DFT results

With r2SCAN+U, we obtain for V6Cu11O26 (space group P-1) a lowest optical phonon frequency at Γ of 54 cm^-1.